DFT results

With B3LYP, we obtain for Cu₂SiSe₃ (Cc) a V/N of 22 Å^3/atom.